Zr₃Ti₂Zn [P4/mmm], (110) surface plane, 8.6-Å-thick slab
functional: hybrid DFT (HSE06)
remark: doubtful: it includes the strain energy of another functional's geometry
γ_surf: 1.61 J/m2

Pd₃In₂As [Cmc2₁], (100) surface plane, 11.6-Å-thick slab
functional: PET-OMat-S (machine-learned potential)
remark: doubtful: the cells may differ in a second way, such as a distortion that only some of them made, so their differences needn't come from the stated change
γ_surf: 0.80 J/m2

Nb4RhPt3 [P4/mmm], (110) surface, 9.9 Å film
functional: PET-OMAD-S (machine-learned potential)
γ_surf: 2.50 J/m2

PtBi₂Se [R3̄m], (112̄0) surface plane, 4.0-Å-thick slab
functional: DFT (r2SCAN)
γ_surf: 0.32 J/m2

Au₂Al [Pnma], (100) surface plane, 13.6-Å-thick slab
functional: SOGGA
remark: doubtful: it includes the strain energy of another functional's geometry
γ_surf: 1.46 J/m2

CuGaAl [P4/nmm], (100) surface, 10.2 Å film
functional: DFT (LDA)
remark: doubtful: it includes the strain energy of another functional's geometry
γ_surf: 1.33 J/m2

CrIrNi [P2₁/m], (010) surface plane, 10.4-Å-thick slab
functional: DFT (r2SCAN)
γ_surf: 2.61 J/m2

RbPdF₆ [R3̄m], (112̄0) surface plane, 11.6-Å-thick slab
functional: HSE03
remark: doubtful: it includes the strain energy of another functional's geometry
γ_surf: 0.04 J/m2

PtPd₅ [C2/m], (010) surface plane, 16.5-Å-thick slab
functional: DFT (r2SCAN)
γ_surf: 1.79 J/m2

CsCl-type BeCu, (110) surface plane, 3.8-Å-thick slab
functional: DFT (r2SCAN)
γ_surf: 1.92 J/m2

Ir2In3 [P-3m1], (0001) surface, 5.5 Å film
functional: DFT-PBEsol
γ_surf: 1.18 J/m2

Rh5Cu [C2/m], (110) surface, 13.6 Å film
functional: hybrid DFT (HSE06)
remark: doubtful: it includes the strain energy of another functional's geometry
γ_surf: 2.46 J/m2

strontium selenite [P2₁/m], (100) surface plane, 8.4-Å-thick slab
functional: MACE-MPA-0 (machine-learned potential)
γ_surf: 0.62 J/m2

Li₈Pb₃ [C2/m], (110) surface plane, 12.1-Å-thick slab
functional: DFT-PBEsol
γ_surf: 0.77 J/m2

Nb₄GaC₂P [P6̄m2], (112̄0) surface plane, 4.8-Å-thick slab
functional: hybrid DFT (HSE06)
remark: doubtful: it includes the strain energy of another functional's geometry
γ_surf: 2.59 J/m2

RhGeO4 [Cmmm], (100) surface, 12.6 Å film
functional: DFT-PBEsol
γ_surf: 1.01 J/m2